First-principles data

With hybrid DFT (HSE06), we obtain for C4OS5 (P21) a calculated smallest valence-to-conduction band separation at the same k-point of 2.48 eV.